Simulation summary

amorphous In-Ga-Zn oxide (In:Ga:Zn = 1:4:1), Ga atom (bonded to 5 O; 2.90 Å from the defect) at an O vacancy holding one H (charge -1; as H on metal; the missing O was bonded to 2 Ga and 1 Zn; nearest metals Zn at 1.6 Å, Ga at 1.7 Å, Ga at 1.9 Å, Ga at 3.2 Å and Ga at 3.2 Å); HSE06 on r2SCAN geometries (remark: such values missed their lab check; a learned potential made the glass; metals trap two of the electrons, and in HSE06 such forms are almost never as stable as charge +1); quadrupole coupling C_Q of ⁷¹Ga: 13.9 MHz
monoclinic ZrO₂, nitrogen–carbon complex (N_O–C_O), charge 0, spin 1/2, on the O site with 4 Zr at a mean 2.21 Å and the O site with 3 Zr at a mean 2.09 Å, about C1 symmetry, nucleus: Zr with 5 O at 2.05 to 2.20 Å, 1 N at 2.11 Å and 1 C at 2.17 Å, 2.11 Å from the atom with the most spin; r2SCAN on HSE06 geometries (remark: this charge is never the stable one; the isotropic part lacks core polarization; in a test radical the isotropic part was over 25% off the all-electron value); axial ⁹¹Zr hyperfine coupling b (A∥ = a + 2b): 0.64 MHz
non-crystalline HfOF₂, reaction Hf(C2H5)2* + F* + Zn(C2H5)2(g) → Hf(C2H5)3* + ZnF(C2H5)(g) at a top Hf atom (originally bonded to 6 F), 1.39 nm² supercell; HSE06-D3(BJ)//r2SCAN+rVV10 (remark: not checked against measurements; one site of one small amorphous model); reaction energy of the ligand's uptake: 1.45 eV
bare Nb(110), ordered monolayer of the thiol C6H6S (R-SH → RS* + ½ H2, R = phenyl), 4.34 molecules per nm², 2 per cell; BEEF-vdW on rev-vdW-DF2 geometries (remark: not checked against measurements); reaction energy per molecule (from the uncoated surface and the gas, negative if favourable): -2.69 eV; work function of the uncoated surface: 4.68 eV
Ni₂Al₃ (P3̄m1, no. 164), boron trapped by the nickel vacancy, B coordinated by 8 Al and 3 Ni, vacancy formation energy included, B from B₂H₆ releasing H₂, removed Ni referenced to elemental Ni; RPBE on rescaled r2SCAN geometries (remark: not checked against measurements); solution energy (without zero-point energy): 2.66 eV; solution energy (with zero-point energy from r2SCAN): 2.28 eV
wurtzite GaN with Li on 8.33% of the cation sites and Ti on 16.7% of the cation sites, stress-free, one quasi-random Ga36Ti8Li4N48 cell, single domain; HSE06 (remark: the same calculation in r2SCAN+rVV10 missed its lab check); piezoelectric constant d33: 4.4 pm/V; piezoelectric constant d31: -1.7 pm/V; piezoelectric constant d15: -2.1 pm/V; piezoelectric constant d33,f of a clamped film (along c): 3.23 pm/V
OH-terminated α-cristobalite SiO₂(101) with 4.9 single Si-OH groups per nm², band of the antisymmetric C-H stretch of CH3 bonded to C (the lower in wavenumber of 2 such; one mode per cell) at the reacting site after the step O-MoCl4* + BEt3 → O-MoEtCl3* + BEt2Cl (earlier: MoCl5 binds at O-H and loses Cl as HCl), 1.6 nm² surface cell; r2SCAN+rVV10 (remark: the product may have lower forms); mean length of the stretching bonds: 1.096 Å; Cartesian force constant between the bond's two atoms (along the bond): 29.2 eV/Å²
solid Cr(C9H12O3)(CO)3 (C9H12O3 has SMILES COc1cc(OC)cc(OC)c1), molecular crystal, space group R3c, Z = 2 in the primitive cell; rev-vdW-DF2 (remark: this method missed its lab check on differences between like compounds; melting and decomposition are ignored; this method overstates metal-organics' vapor pressures, on average over tenfold; this functional's sublimation energies depend on the pseudopotentials); log10 of the vapor pressure in Pa (25 °C): -5.6; log10 of the vapor pressure in Pa (125 °C): 0.1; log10 of the vapor pressure in Pa (175 °C): 1.9; log10 of the vapor pressure in Pa (225 °C): 3.4; sublimation temperature at a vapor pressure of 1 Torr: 455 K
cubic Y₂O₃ (Ia3̄, no. 206), yttrium-site titanium (Ti_Y), charge +2, spin 1/2, on the Y site with 6 O at a mean 2.28 Å, about C1 symmetry, nucleus: Y with 6 O at 2.21 to 2.39 Å, 2.32 Å from the atom with the most spin; HSE06 (remark: the isotropic part lacks core polarization); principal ⁸⁹Y hyperfine value (smallest in size): 5.84 MHz; principal ⁸⁹Y hyperfine value (middle in size): 6.15 MHz; principal ⁸⁹Y hyperfine value (largest in size): 6.39 MHz
Pd2Al3 (P-3m1), N at a vacancy of Pd near Pd on Al's site, replacing one 1a Al atom; r²SCAN (remark: probably only metastable against splitting into two defects); distance from the N defect atom to the nearest Pd site of the perfect lattice: 1.32 Å
Ta₃₆Ti₂₄N₄₀ (amorphous), structure obtained by quenching the liquid; LDA on PBEsol geometries (remark: one sample is partly crystalline; a learned potential made the glass); density of states at the Fermi level: 0.47 states/(eV atom)
amorphous In-Ga-Zn oxide (In:Ga:Zn = 3:1:1), In atom (bonded to 6 O at 2.11 to 2.41 Å), defect-free, quenched sample 6; r²SCAN (remark: such values missed their lab check, which had only other elements; a learned potential made the glass); quadrupole coupling C_Q of ¹¹⁵In: -95 MHz; field-gradient asymmetry η: 0.76
H⁻ + SbH(NiPr₂)⁺ ion-pair channel of gas-phase SbH₂(NiPr₂) under electron impact; ωB97M-V//ωB97X-D3(BJ) (remark: not checked against measurements); thermochemical threshold energy at 0 K: 8.35 eV
HfO₂ in the tetragonal P42/nmc phase with 12.5% titanium substitution on the cation sublattice, epitaxially strained to the (001) plane of the polar phase at +2% biaxial strain, in its own lowest-energy orientation, single Hf₂₈Ti₄O₆₄ SQS; LDA (remark: the same calculation in r2SCAN+rVV10 missed its lab check; the tetragonal cell is distorted, and is tetragonal only on average); energy relative to the polar Pca21 film: 18.4 meV per formula unit
amorphous In-Zn mixed oxide with a molar In-to-Zn ratio of 1:5, O atom (bonded to 4 Zn; 2.81 Å from the defect) at interstitial H (charge -1; as a hydroxyl; nearest metals Zn at 2.3 Å, Zn at 2.3 Å, Zn at 2.5 Å, Zn at 2.5 Å and In at 2.6 Å); r²SCAN (remark: not checked against measurements; a learned potential made the glass; it may ionize in a larger cell; metals trap two of the electrons, and in HSE06 such forms are almost never as stable as charge +1; without the cell's charged background, about 0.2 eV higher per unit of positive charge; with the core hole its sign may differ); initial-state O 1s binding-energy shift (relative to its element's mean in the defect-free film): 0.45 eV; initial-state O 1s binding-energy shift (relative to the same atom without the defect): 0.04 eV
γ-InSe (R3m) with 3.12 at.% of the Se sublattice occupied by N (5.3×10^20 cm^-3), bulk layered crystal, ordered array of neutral dopants, site bonded to 3 In in the upper half of its layer (along z), undoped r2SCAN+rVV10 lattice, site symmetry 3m, no SOC; r2SCAN on r2SCAN+rVV10 geometries (remark: not checked against measurements; another form is close in energy, and other methods may prefer it; its carriers are neither clearly free nor bound); magnetic moment per dopant: 0.95 μB; magnetic moment on N: 0.38 μB; magnetic moment on N's neighbors: -0.01 μB
Si(100) (2×1) surface with two H per dimer, one on each dimer atom, reaction Si-H* + Sb(OEt)3 → Si-Sb(OEt)2* + EtOH (ligand exchange on a hydrogen-ended surface), 1.18 nm² supercell; rev-vdW-DF2//r2SCAN+rVV10 (remark: not checked against measurements; includes a rearrangement after desorption); overall barrier (largest rise from any state to a later one, desorption included): 0.80 eV
PtAl₂ (Fm3̄m, no. 225), free-standing (110) nanofilm (thickness 0.42 nm), 2-layer slab; r²SCAN (remark: this method missed its lab check on elements' work functions); work function: 4.53 eV
4H-SiC, silicon–boron complex (Si_C–B_C), 4H polytype, charge 0, spin 1/2, on the quasi-cubic site of C and the quasi-cubic site of C, about C1 symmetry, nucleus: Si with 4 Si at 2.16 to 2.20 Å, part of the defect, 2.95 Å from the atom with the most spin; HSE06; net spin on the atom (in its Voronoi cell): 0.180 electrons; net s spin on the atom (in its PAW sphere): 0.006 electrons; net p spin on the atom (in its PAW sphere): 0.091 electrons; net d spin on the atom (in its PAW sphere): 0.008 electrons
amorphous In-Ga-Zn-O (In:Ga:Zn = 2:1:1), In atom (neighbours O at 2.08, 2.13, 2.32, 2.37 and 2.49 Å; H at 1.77 Å; nearest metal In at 3.27 Å; 1.77 Å from the defect) at an O vacancy with one H 2.6 Å away (charge -1; as H on metal; the missing O was bonded to 3 In; the metals nearest to the vacant site are In at 1.7 Å, In at 1.8 Å, In at 2.3 Å, In at 3.1 Å and Ga at 3.4 Å); r²SCAN (remark: not checked against measurements; a learned potential made the glass; it may ionize in a larger cell; metals trap two of the electrons, and in HSE06 such forms are almost never as stable as charge +1; without the cell's charged background, about 0.2 eV higher per unit of positive charge; with the core hole its sign may differ); initial-state In 1s binding-energy shift (relative to its element's mean in the defect-free film): 0.13 eV; initial-state In 1s binding-energy shift (relative to the same atom without the defect): -0.20 eV
RhSi (Pnma, no. 62), silver diffusing by the vacancy mechanism, substitutional on the Rh site, paired with a Rh vacancy, b < a < c setting; RPBE on r2SCAN geometries (remark: not checked against measurements); solute-vacancy binding energy (positive if they attract): 0.35 eV
AlN, vacancy–magnesium complex (V_Al–Mg_Al), total spin moment of 2 μB in the -2 charge state and 1 μB in the -3 charge state; r²SCAN (remark: the pair isn't bound at some charges; such values missed their lab check); emission width at 0 K (electron capture at charge -2): 0.50 eV; emission width at 0 K (hole capture at charge -3): 0.42 eV
WS₂ (P6₃/mmc, no. 194), cleavage along the (0001) plane, 2H polytype, cleavage across the 3.12 Å gap between adjacent S planes; r2SCAN+rVV10 (remark: not checked against measurements); relaxed work of separation (both faces together, in the 1×1 cell): 0.397 J/m²; rigid work of separation (both faces together, unrelaxed): 0.397 J/m²; peak traction (in rigid separation): 1.85 GPa; opening at the peak traction: 0.6 Å
zinc-blende GaAs (F-43m), S on As's site next to a vacancy of Ga, charge -1, spin 1/2, about Cs symmetry, nucleus: Ga with 4 As at 2.43 to 2.48 Å, 2.43 Å from the atom with the most spin, mean of 2 alike; PBEsol on HSE06 geometries (remark: rough, as it's sensitive to the k-mesh; the isotropic part lacks core polarization); isotropic ⁶⁹Ga hyperfine coupling a: -9.63 MHz; axial ⁶⁹Ga hyperfine coupling b (A∥ = a + 2b): 1.82 MHz